Relaxed structures from a DFT study of B on Al's site at the Al core of the 90° Shockley partial in AlAs (F-43m)

They can include metastable forms and reference structures, such as a clean host or a free molecule. Learned potentials proposed many of the starting structures, and made any amorphous part.

The defect in the dipole's cell (Al287As288B, charge -2), relaxed in r2SCAN:
576
Lattice="19.6482 -19.728 0.0167 22.0094 19.728 -0.0284 0 0 16.0645" pbc="T T T"
Al 22.732 -16.02 0.013
As 22.63 -13.557 0.01
Al 18 -12.729 0.01
As 10.988 -10.265 0.016
As 17.974 -10.261 0.01
As 24.896 -10.248 0.008
Al 27.21 -9.452 0.003
Al 20.301 -9.444 0.012
As 20.343 -6.982 0.016
As 27.23 -7 0.016
Al 22.667 -6.154 0.019
Al 29.543 -6.213 0.035
Al 8.611 -6.122 0.013
Al 15.713 -6.131 0.009
As 29.602 -3.753 0.032
As 8.514 -3.664 0.014
As 15.847 -3.671 0.014
As 22.801 -3.692 0.022
Al 3.813 -2.862 0.008
Al 18.213 -2.861 0.021
Al 25.133 -2.863 0.024
As 18.578 -0.421 0.019
Al 1.1 0.42 0.012
Al 8.012 0.422 0.05
Al 20.905 0.421 0.02
As 35.467 2.825 -0.012
As 21.195 2.874 0.017
Al 16.635 3.686 0.029
Al 23.529 3.707 0.02
As 16.722 6.141 0.021
As 30.646 6.127 0.015
As 23.635 6.169 0.013
Al 12.161 6.978 -0.009
Al 19.023 6.974 0.013
Al 25.968 6.983 0.016
Al 32.987 6.969 -0.004
As 12.152 9.417 0.005
As 19.053 9.432 0.011
As 25.999 9.451 0.004
Al 14.463 10.19 0.016
Al 21.354 10.274 0.001
Al 28.326 10.279 0.008
As 14.445 12.623 0.034
As 21.317 12.737 -0.009
As 28.299 12.748 -0.009
Al 16.721 13.481 -0.017
Al 23.625 13.567 -0.012
As 23.511 16.028 -0.026
As 3.441 -0.414 0.068
As 14.372 2.761 0.056
Al 30.635 3.641 0.062
Al 31.928 -3.033 0.166
B 14.022 0.673 0.316
As 32.477 -0.625 0.553
Al 11.959 0.605 1.153
As 34.777 -0.625 1.701
As 12.253 -3.578 1.839
Al 12.191 -6.06 1.946
Al 14.665 -2.723 1.948
As 15.133 -0.259 1.88
As 11.02 2.854 1.882
As 16.967 -16.847 2.01
Al 19.277 -16.014 2.017
As 19.168 -13.552 2.017
As 26.066 -13.521 1.995
Al 14.47 -12.766 2.017
Al 21.481 -12.73 2.017
As 14.475 -10.278 2.012
As 21.453 -10.269 2.018
As 28.335 -10.277 2.008
Al 30.645 -9.512 2.026
Al 9.827 -9.402 2.03
Al 16.808 -9.437 2.021
Al 23.763 -9.436 2.021
As 30.632 -7.079 2.04
As 16.855 -6.963 2.026
As 23.8 -6.98 2.025
As 9.841 -6.906 2.018
Al 19.199 -6.152 2.026
Al 26.114 -6.161 2.026
As 5.033 -3.666 2.024
As 19.338 -3.69 2.036
As 26.225 -3.704 2.032
Al 35.138 -3.052 1.984
Al 21.686 -2.856 2.032
As 22.042 -0.408 2.023
As 28.855 -0.447 2.026
Al 4.656 0.427 2.045
Al 17.481 0.43 2.012
Al 24.422 0.414 2.007
Al 39.304 0.422 1.979
As 4.232 2.874 1.998
As 17.772 2.877 2.031
As 24.699 2.872 2.015
Al 34.171 3.568 2.002
Al 20.074 3.709 2.026
Al 27.074 3.659 2.034
Al 6.496 3.758 1.965
Al 13.252 3.773 1.988
As 27.143 6.139 2.017
As 34.147 6.077 1.992
As 13.307 6.208 2.004
As 20.174 6.166 2.02
Al 8.717 7.011 1.963
Al 15.607 6.981 2.025
Al 22.486 6.999 2.019
Al 29.489 6.953 2.043
As 15.612 9.422 2.033
As 29.514 9.446 2.014
As 22.519 9.462 2.011
Al 17.903 10.254 2.017
Al 24.838 10.291 2.009
As 17.862 12.707 2.011
As 24.809 12.757 1.999
Al 20.149 13.552 1.999
Al 27.131 13.596 2.001
As 20.033 16.01 1.982
Al 22.318 16.853 1.979
As 21.986 19.309 1.982
Al 32.946 -6.356 2.074
Al 28.548 -2.901 2.056
Al 7.36 -2.788 2.057
As 31.749 2.799 2.089
As 32.916 -3.956 2.156
As 7.042 -0.338 2.16
Al 31.145 0.389 2.308
As 11.83 -0.372 3.565
Al 11.221 -2.736 3.905
As 38.091 -0.417 3.924
Al 35.63 0.344 3.885
Al 9.904 3.743 3.915
As 9.869 6.198 3.95
As 20.442 -16.845 4.021
Al 22.744 -16.016 4.024
As 15.664 -13.582 4.019
As 22.633 -13.557 4.023
Al 17.989 -12.741 4.023
Al 24.933 -12.726 4.018
As 10.991 -10.28 4.029
As 17.974 -10.272 4.024
As 24.897 -10.271 4.025
Al 27.204 -9.46 4.02
Al 13.313 -9.399 4.011
Al 20.3 -9.448 4.026
As 20.347 -6.986 4.03
As 27.215 -7.015 4.034
As 13.335 -6.903 3.988
Al 29.522 -6.225 4.047
Al 15.683 -6.077 4.011
Al 22.669 -6.15 4.032
Al 8.687 -6.001 4.029
As 36.268 -3.762 4.035
As 22.808 -3.693 4.036
As 15.774 -3.59 4.006
As 8.726 -3.482 4.031
Al 3.792 -2.868 4.02
Al 18.173 -2.845 4.029
As 3.451 -0.415 4.008
As 25.492 -0.415 4.041
Al 1.124 0.426 3.994
Al 14.091 0.419 4.022
Al 20.878 0.421 4.028
As 35.416 2.815 3.99
As 14.335 2.885 3.999
As 21.204 2.873 4.028
As 7.586 3.012 3.989
Al 16.632 3.694 4.03
Al 23.542 3.702 4.025
Al 37.754 3.671 3.981
As 16.726 6.15 4.034
As 23.647 6.171 4.019
Al 32.986 6.947 4.012
Al 12.161 7 4.01
Al 19.028 6.976 4.028
Al 25.981 6.995 4.019
As 12.152 9.438 4.021
As 19.053 9.433 4.021
As 26.022 9.473 4.011
Al 14.464 10.208 4.049
Al 21.354 10.273 4.018
Al 28.354 10.318 4.015
As 21.313 12.733 4.006
As 28.362 12.81 4.002
Al 16.709 13.513 4.023
Al 23.618 13.563 4.003
As 23.497 16.021 3.989
Al 18.864 16.866 3.977
As 29.556 -3.793 4.073
Al 31.836 -2.969 4.132
Al 25.14 -2.859 4.052
As 32.268 -0.627 4.114
As 18.514 -0.402 4.065
As 28.217 2.827 4.061
Al 30.618 3.595 4.125
As 30.648 6.095 4.066
As 14.442 12.638 4.076
Al 27.878 0.353 4.154
Al 8.058 0.608 4.253
Al 10.401 0.597 5.311
Al 39.289 0.412 5.93
As 10.992 2.923 5.927
As 16.948 -16.855 6.018
Al 19.266 -16.022 6.026
As 19.162 -13.557 6.033
As 26.07 -13.521 6.036
Al 14.491 -12.739 6.025
Al 21.478 -12.734 6.032
As 14.482 -10.259 6.015
As 21.448 -10.272 6.036
As 28.347 -10.281 6.019
Al 30.653 -9.491 6.044
Al 9.826 -9.407 6.035
Al 16.81 -9.422 6.022
Al 23.758 -9.437 6.03
As 23.793 -6.982 6.041
As 9.839 -6.91 6.032
As 16.849 -6.949 6.013
Al 19.193 -6.151 6.03
Al 26.109 -6.161 6.043
Al 12.185 -6.054 6.014
As 5.012 -3.698 6.017
As 19.323 -3.694 6.029
As 12.245 -3.563 6.01
Al 21.668 -2.862 6.033
Al 35.125 -2.911 6.039
Al 7.327 -2.805 6.019
As 34.873 -0.458 6.03
As 21.992 -0.414 6.031
Al 24.33 0.423 6.022
As 4.227 2.882 6.018
As 17.747 2.865 6.04
As 24.674 2.878 6.038
Al 34.231 3.635 6.034
Al 13.271 3.732 6.01
Al 20.063 3.692 6.034
Al 27.039 3.694 6.043
Al 6.502 3.758 6.02
As 34.18 6.123 6.018
As 13.292 6.181 6.016
As 20.174 6.156 6.033
As 27.127 6.166 6.034
Al 8.728 6.998 5.97
Al 15.596 6.973 6.042
Al 22.488 6.987 6.027
As 22.519 9.452 6.022
As 29.509 9.457 6.028
Al 17.906 10.245 6.029
Al 24.836 10.277 6.019
As 17.872 12.694 6.019
As 24.801 12.741 6.008
Al 20.152 13.56 6.011
Al 27.121 13.573 6.004
As 20.034 16.021 5.987
Al 22.322 16.862 5.994
As 22.008 19.322 5.973
As 30.645 -7.054 6.055
Al 32.943 -6.269 6.095
As 32.907 -3.841 6.147
As 26.225 -3.713 6.059
Al 14.655 -2.779 6.066
Al 28.524 -2.815 6.067
As 29.104 -0.46 6.09
As 6.76 -0.405 6.087
Al 4.486 0.419 6.053
Al 17.365 0.421 6.087
As 31.9 2.759 6.135
Al 29.475 6.969 6.052
As 15.611 9.417 6.054
As 14.983 -0.336 6.182
Al 32.454 0.316 6.292
As 10.241 -0.404 7.632
Al 10.837 -2.783 7.927
Al 27.773 0.365 7.91
Al 36.007 0.405 7.944
Al 9.887 3.76 7.94
As 20.434 -16.848 8.034
Al 22.734 -16.019 8.037
As 15.677 -13.551 8.037
As 22.634 -13.557 8.038
Al 17.998 -12.718 8.04
Al 24.926 -12.697 8.031
As 10.981 -10.278 8.046
As 17.967 -10.248 8.04
As 24.9 -10.249 8.037
Al 27.214 -9.456 8.029
Al 13.314 -9.43 8.026
Al 20.295 -9.439 8.042
As 13.359 -6.952 8.003
As 20.328 -6.977 8.048
As 27.23 -7.006 8.046
Al 22.652 -6.153 8.045
Al 8.61 -6.125 8.043
Al 15.705 -6.132 8.038
As 36.285 -3.798 8.015
As 8.519 -3.668 8.042
As 15.833 -3.673 8.043
Al 3.817 -2.86 8.034
Al 18.198 -2.866 8.048
Al 25.093 -2.859 8.038
As 18.554 -0.424 8.05
As 25.402 -0.411 8.044
As 38.309 -0.433 8.003
Al 1.111 0.421 8.038
Al 7.951 0.405 8.049
Al 20.877 0.421 8.037
As 28.186 2.83 8.044
As 35.475 2.838 8.038
As 7.631 2.879 8.005
As 21.19 2.873 8.048
As 14.409 3.015 8.042
Al 23.525 3.705 8.043
Al 37.79 3.711 8.012
As 9.858 6.205 7.981
As 16.757 6.197 8.05
As 23.634 6.169 8.042
Al 12.161 6.987 8.024
Al 19.053 7.003 8.042
Al 25.965 6.986 8.043
Al 32.972 6.951 8.021
As 12.155 9.424 8.028
As 19.068 9.454 8.039
As 25.998 9.453 8.033
Al 21.368 10.285 8.03
Al 28.327 10.276 8.036
As 21.324 12.744 8.019
As 28.299 12.744 8.02
Al 16.72 13.489 8.027
Al 23.631 13.571 8.016
As 23.516 16.03 8.001
Al 18.887 16.83 8.01
Al 29.54 -6.215 8.064
As 29.589 -3.765 8.068
As 22.768 -3.694 8.053
As 3.45 -0.412 8.095
Al 30.591 3.577 8.091
Al 16.693 3.757 8.052
As 30.638 6.083 8.054
Al 14.457 10.222 8.06
As 14.431 12.664 8.089
Al 31.9 -3.033 8.22
Al 13.984 0.619 8.308
As 32.409 -0.622 8.684
Al 11.652 0.597 9.374
As 34.722 -0.615 9.764
As 12.251 -3.577 9.888
As 10.966 2.921 9.945
As 16.985 -16.839 10.038
Al 19.293 -16.007 10.046
As 19.172 -13.546 10.044
As 26.068 -13.525 10.024
Al 14.467 -12.762 10.045
Al 21.486 -12.73 10.046
As 14.469 -10.275 10.042
As 21.449 -10.271 10.046
As 28.34 -10.282 10.036
Al 23.759 -9.443 10.048
As 9.837 -6.91 10.05
Al 26.099 -6.179 10.048
Al 12.186 -6.06 9.981
As 26.184 -3.721 10.048
Al 35.141 -3.037 10.026
Al 14.689 -2.799 10.044
As 28.756 -0.463 9.989
Al 24.282 0.433 10.039
Al 39.364 0.437 10.009
As 4.228 2.872 10.026
Al 34.18 3.577 10.033
Al 6.491 3.756 9.991
Al 13.231 3.787 10.025
As 34.138 6.081 10.026
Al 8.719 7.008 9.991
Al 22.487 6.997 10.05
As 29.511 9.441 10.044
As 22.521 9.461 10.042
Al 17.908 10.249 10.049
Al 24.838 10.291 10.04
As 17.873 12.7 10.041
As 24.81 12.756 10.029
Al 20.16 13.546 10.031
Al 27.131 13.595 10.03
As 20.051 16.004 10.014
Al 22.335 16.851 10.012
As 22.03 19.308 10.024
Al 30.659 -9.536 10.06
Al 9.823 -9.406 10.058
Al 16.801 -9.428 10.055
As 30.646 -7.105 10.059
As 16.837 -6.951 10.071
As 23.785 -6.988 10.051
Al 32.936 -6.314 10.141
Al 19.182 -6.15 10.06
As 5.033 -3.668 10.052
As 19.304 -3.688 10.078
Al 21.648 -2.859 10.062
Al 28.496 -2.924 10.058
Al 7.359 -2.793 10.083
As 21.938 -0.405 10.079
Al 4.657 0.426 10.077
Al 17.521 0.405 10.098
As 17.764 2.864 10.061
As 24.667 2.881 10.059
Al 20.066 3.701 10.061
Al 27.043 3.68 10.052
As 13.295 6.222 10.052
As 20.177 6.161 10.052
As 27.128 6.154 10.054
Al 29.48 6.948 10.065
Al 15.604 6.981 10.056
As 15.613 9.423 10.062
As 15.242 -0.404 10.175
As 7.039 -0.342 10.191
As 31.744 2.762 10.151
As 32.891 -3.883 10.256
Al 31.018 0.384 10.427
As 11.794 -0.401 11.69
As 38.135 -0.421 11.936
Al 35.744 0.408 11.861
As 15.674 -13.564 12.048
Al 24.93 -12.74 12.05
Al 27.19 -9.495 12.048
Al 13.312 -9.399 12.043
As 13.332 -6.907 12.024
As 29.479 -3.925 12.049
Al 11.195 -2.767 11.96
As 25.374 -0.421 12.05
Al 1.154 0.428 12.038
Al 27.689 0.401 11.978
As 14.317 2.864 12.027
As 35.452 2.856 12.016
As 7.56 3.01 12.027
Al 37.791 3.699 12.007
Al 9.862 3.778 11.972
As 9.858 6.222 11.997
Al 32.982 6.958 12.041
As 26.017 9.478 12.048
Al 28.35 10.319 12.044
As 21.32 12.726 12.039
As 28.357 12.808 12.034
Al 23.624 13.559 12.036
As 23.507 16.018 12.023
Al 18.883 16.851 12.004
As 20.449 -16.846 12.054
Al 22.751 -16.022 12.06
As 22.631 -13.565 12.055
Al 17.999 -12.733 12.051
As 10.987 -10.274 12.061
As 17.974 -10.267 12.053
As 24.884 -10.289 12.054
Al 20.299 -9.449 12.055
As 27.183 -7.058 12.058
As 20.338 -6.989 12.059
Al 29.501 -6.341 12.062
Al 22.658 -6.159 12.059
Al 15.68 -6.083 12.085
Al 8.681 -6.01 12.061
As 36.288 -3.776 12.053
As 22.778 -3.701 12.062
As 15.763 -3.601 12.126
As 8.71 -3.494 12.066
Al 3.801 -2.869 12.053
Al 25.1 -2.877 12.056
Al 18.159 -2.84 12.087
As 3.479 -0.414 12.057
Al 20.85 0.424 12.118
As 28.199 2.836 12.08
As 21.19 2.874 12.074
Al 16.618 3.677 12.061
Al 23.522 3.712 12.064
As 16.721 6.134 12.061
As 30.64 6.105 12.097
As 23.639 6.178 12.06
Al 12.166 6.976 12.074
Al 19.023 6.966 12.058
Al 25.971 7.003 12.056
As 12.155 9.418 12.069
As 19.055 9.422 12.053
Al 14.466 10.191 12.079
Al 21.355 10.266 12.05
As 14.453 12.624 12.104
Al 16.722 13.495 12.053
As 18.497 -0.397 12.181
Al 14.057 0.404 12.187
Al 30.615 3.613 12.152
Al 31.699 -3.056 12.253
Al 8.046 0.61 12.29
As 31.172 -0.635 12.756
Al 10.365 0.588 13.386
As 28.894 -0.617 13.853
As 34.84 -0.484 13.894
As 16.957 -16.851 14.049
As 14.489 -10.25 14.048
Al 35.126 -2.948 14.039
Al 39.304 0.42 13.962
As 10.966 2.921 13.957
As 34.193 6.159 14.046
Al 8.719 7.002 14.019
As 17.879 12.678 14.049
As 24.8 12.741 14.045
Al 20.157 13.55 14.042
Al 27.12 13.573 14.039
As 20.044 16.014 14.018
Al 22.33 16.858 14.025
As 22.015 19.319 14
Al 19.276 -16.022 14.059
As 19.162 -13.559 14.063
As 26.064 -13.524 14.074
Al 14.508 -12.724 14.058
Al 21.477 -12.741 14.064
As 21.442 -10.28 14.066
As 28.339 -10.281 14.059
Al 23.751 -9.453 14.061
Al 30.651 -9.509 14.086
Al 9.825 -9.404 14.069
Al 16.821 -9.429 14.062
As 30.641 -7.073 14.092
As 16.863 -6.963 14.063
As 23.775 -7 14.069
As 9.837 -6.91 14.067
Al 32.946 -6.312 14.118
Al 19.203 -6.153 14.07
Al 26.089 -6.209 14.07
Al 12.186 -6.065 14.053
As 26.158 -3.758 14.073
As 5.01 -3.698 14.054
As 19.335 -3.697 14.071
As 12.237 -3.581 14.055
Al 28.474 -3.038 14.055
Al 21.677 -2.865 14.078
Al 7.323 -2.807 14.059
As 22.02 -0.417 14.088
Al 4.51 0.416 14.109
Al 24.343 0.436 14.077
As 4.225 2.877 14.061
As 17.729 2.86 14.081
As 24.671 2.887 14.073
Al 13.271 3.639 14.082
Al 20.047 3.69 14.077
Al 27.03 3.698 14.067
Al 34.27 3.688 14.062
Al 6.498 3.756 14.067
As 13.298 6.11 14.077
As 20.163 6.152 14.071
As 27.127 6.168 14.067
Al 15.588 6.94 14.073
Al 22.478 6.987 14.068
Al 29.47 6.986 14.081
As 15.612 9.384 14.079
As 22.514 9.45 14.06
As 29.505 9.467 14.059
Al 17.904 10.226 14.061
Al 24.833 10.277 14.057
As 32.913 -3.878 14.171
Al 14.615 -2.716 14.172
As 6.793 -0.401 14.161
Al 17.281 0.427 14.187
As 31.94 2.828 14.161
Al 32.609 0.434 14.401
As 14.826 -0.23 14.478
As 10.322 -0.392 15.693
Al 35.954 0.381 15.885
As 13.368 -6.954 16.038
As 36.284 -3.801 16.029
Al 10.832 -2.789 15.958
As 25.556 -0.416 16.02
As 38.27 -0.434 15.998
Al 27.95 0.41 16.022
As 7.645 2.887 16.049
As 28.24 2.859 16.048
Al 37.787 3.7 16.043
Al 9.907 3.759 15.987
As 9.857 6.204 16.022
Al 18.884 16.83 16.028
As 20.431 -16.849 16.073
As 15.676 -13.559 16.07
Al 24.921 -12.697 16.068
Al 13.323 -9.428 16.062
